- ordered Mo0.75W0.25S2, nanosheet: PET-OMat-S (machine-learned potential) (remark: doubtful: the cell and its end members may not have kept one structure) alloy formation energy referenced to the corresponding WS2 and MoS2 sheets -0.525 meV/atom